DFT results

Calculations on orthorhombic Pca2₁ ZrO2 (epitaxially strained to the (101) plane of the polar phase at -2% biaxial strain, in its own lowest-energy orientation) with r2SCAN (remark: not checked against measurements) yield a theoretical band gap of 4.40 eV.
Calculations on magnesium and tungsten co-doped ZrO2, antipolar orthorhombic phase (Pbca), at 3.12% and 3.12% of cation sites, respectively (stress-free, Zr30MgWO64 SQS supercell, one configuration) with HSE06 on r²SCAN+rVV10 geometries (remark: not checked against measurements) yield a theoretical band gap (counting any defect levels) of 3.97 eV.